Simulation summary

formula & symmetry & system & method & remark & result \\
\hline
LaFe2P2 & I4/mmm & (103) surface, ending in Fe over P & r2SCAN & - & atom-projected moment m of the Fe atoms closest to the surface 2.55 μB \\
GeV$_{2}$O$_{4}$F$_{2}$ & Pnma & (110) slab, O-terminated, with V beneath & r2SCAN+U & - & atom-projected moment m of the V atoms closest to the surface 1.49 μB \\
DyCr$_{2}$Si$_{2}$ & I4/mmm & (103) slab, Cr-terminated, with Si beneath & r2SCAN & 4f moments left out & atom-projected moment m of the Cr atoms closest to the surface 3.38 μB \\
In$_{2}$Cr$_{3}$F$_{8}$ & P$\bar{1}$ & (01$\bar{1}$) slab, terminated by In (out of InF), with F, F, Cr, InF, F, Cr, F, F (out of InF) and Cr beneath & r2SCAN+U+rVV10 & - & atom-projected moment m of the Cr atoms closest to the surface 2.98 μB \\
CuMg$_{9}$O$_{10}$ & C2/m & (113) slab, CuMg$_{9}$O$_{10}$-terminated, with CuMg$_{9}$O$_{10}$ beneath & r2SCAN & - & atom-projected moment m of the Cu atoms closest to the surface 0.66 μB \\
UNi$_{2}$B$_{2}$C & I4/mmm & (112) slab, B-terminated, with UNi$_{2}$C beneath & r2SCAN & - & atom-projected moment m of the U atoms closest to the surface 1.99 μB \\
Co$_{3}$Ni & Pm$\bar{3}$m & (110) slab, terminated by half a layer of Co, with CoNi beneath & r2SCAN & - & atom-projected moment m of the Co atoms closest to the surface 2.04 μB; atom-projected moment m of the Ni atoms closest to the surface 0.80 μB \\
Y$_{2}$TiVO$_{6}$ & P2$_{1}$/c & (111) slab, terminated by 3 O, with O beneath & r2SCAN+U & - & atom-projected moment m of the V atoms closest to the surface 2.01 μB \\
La$_{2}$Cu$_{2}$O$_{5}$ & Pbam & (010) slab, O-terminated, with La beneath & r2SCAN & - & atom-projected moment m of the Cu atoms closest to the surface 0.50 μB \\
HfV$_{2}$Ga$_{4}$ & I4/mmm & (100) slab, terminated by 2 Ga, with HfV$_{2}$ beneath & r2SCAN & - & atom-projected moment m of the V atoms closest to the surface 1.64 μB \\
Sr$_{3}$MnSi$_{2}$O$_{8}$ & P$\bar{3}$m1 & (01$\bar{1}$1) slab, terminated by half a layer of Sr, with O beneath & r2SCAN+U & - & atom-projected moment m of the Mn atoms closest to the surface 4.08 μB \\
Mn(H$_{2}$PO$_{4}$)$_{2}$·2H$_{2}$O & P2$_{1}$/c & (100) slab, terminated by 2 H (out of H$_{2}$O), with half a layer of O, H, O (out of H$_{2}$O) and HO$_{2}$ beneath & r2SCAN+U+rVV10 & - & atom-projected moment m of the Mn atoms closest to the surface 4.28 μB \\
LaCrGe$_{3}$ & P6$_{3}$/mmc & (10$\bar{1}$1) slab, terminated by half a layer of Cr, with La beneath & r2SCAN & - & atom-projected moment m of the Cr atoms closest to the surface 3.62 μB \\
SrCu$_{2}$O$_{3}$ & Cmmm & (110) slab, terminated by half a layer of O, with Cu, O and Sr beneath & r2SCAN & - & atom-projected moment m of the Cu atoms closest to the surface 0.36 μB \\
V(PO$_{4}$)F & C2/c & (110) slab, terminated by half a layer of V, with O beneath & r2SCAN+U & - & atom-projected moment m of the V atoms closest to the surface 0.80 μB \\
TiVO$_{3}$ & R$\bar{3}$ & (10$\bar{1}$1) slab, O-terminated, with V beneath & r2SCAN+U & - & atom-projected moment m of the V atoms closest to the surface 1.98 μB \\
WFe4Pt & F-43m & (100) surface, ending in half a plane of Pt over 2 Fe & r2SCAN & - & atom-projected moment m of the Fe atoms closest to the surface 3.00 μB; atom-projected moment m of the W atoms closest to the surface 0.96 μB \\
NaFeMo2O8 & C2/c & (10-2) surface, ending in O over O & r2SCAN+U & - & atom-projected moment m of the Fe atoms closest to the surface 3.93 μB \\
C$_{14}$H$_{20}$CoCuN$_{4}$O$_{12}$ & P$\bar{1}$ & (10$\bar{2}$) slab, terminated by half a layer of H$_{2}$O$_{2}$, with H beneath & r2SCAN+rVV10 & - & atom-projected moment m of the Cu atoms closest to the surface 0.62 μB; atom-projected moment m of the Co atoms closest to the surface 2.60 μB \\
LiRuF$_{6}$ & R$\bar{3}$ & (10$\bar{1}$4) slab, F-terminated, with F beneath & r2SCAN & - & atom-projected moment m of the Ru atoms closest to the surface 1.57 μB \\
CsCl-type YbPd & - & (100) slab, terminated by half a layer of Pd, with Yb beneath & r2SCAN & - & atom-projected moment m of the Yb atoms closest to the surface 0.29 μB \\
Sr$_{2}$Cu$_{3}$O$_{4}$Cl$_{2}$ & I4/mmm & (001) slab, terminated by half a layer of Cl, with Sr beneath & r2SCAN & - & atom-projected moment m of the Cu atoms closest to the surface 0.57 μB \\
Sc3C & R-3m & (10-11) surface, ending in half a plane of Sc over Sc and C & r2SCAN & - & atom-projected moment m of the Sc atoms closest to the surface 0.66 μB \\
hcp Y & P63/mmc & (0001) surface, ending in Y over Y & r2SCAN & - & atom-projected moment m of the Y atoms closest to the surface 0.18 μB \\